DFT results

When tetragonal Cu1 Mn1 Zn6 (space group #123) (+2% biaxial strain in the (001) plane, other dimensions held) is calculated with r2SCAN (remark: without LO-TO splitting), the highest optical phonon frequency at Γ is 206 cm^-1.

When tetragonal Bi1 Cu2 Li1 S4 (space group #121) (-0.75% biaxial strain in the (001) plane) is calculated with HSE06 (remark: without LO-TO splitting), the highest optical phonon frequency at Γ is 390 cm^-1.

We ran PBEsol on YScZnAg (space group F-43m) and found that its ΔHf is -0.3 eV atom⁻¹.

We ran HSE06 on trigonal Bi4 Se7 Sn1 (space group #164) and found that its calculated band gap Eg is 0.7 eV.

When Mg3In2Se6 (space group R3) is calculated with PET-OMat-S+D3(BJ) (machine-learned potential), the cell volume per atom is 27 A^3/atom.

When Cd4SSeTe2 (space group P3m1) is calculated with MACE-MPA-0 (machine-learned potential), the C44 is 10.83 GPa, the Poisson's ratio νH in the Hill approximation is 0.346, the polycrystalline longitudinal sound velocity is 3.261 km/s, the speed of sound (shear waves, polycrystal) is 1.580 km/s and the Debye temperature from elastic constants is 165.6 K.

We ran r2SCAN on tetragonal Mg4 Se1 Te3 (space group #121) (+0.8% biaxial strain in the (001) plane) and found that its calculated direct band gap is 2.823 eV.

When cubic Cl6 Cs2 Ge1 (space group #225) is calculated with r²SCAN+D3(BJ)-ATM, the Γ-point frequency of the computational cell's topmost phonon branch is 301.5 cm^-1.